Calculated properties

gaseous SeCl(OtBu)⁻, doublet, anion of: (tert-butoxo)chloroselenium
functional: ωB97X-D3(BJ)
stockholder (Hirshfeld) charge on Se: -0.04 e
stockholder (Hirshfeld) charge on Cl: -0.62 e
net Hirshfeld charge on the OtBu ligand: -0.34 e
spin population (Hirshfeld) of the selenium atom: 0.75
spin population (Hirshfeld) of the chlorine atom: 0.09
Hirshfeld α − β electron population of the tBuO ligand: 0.16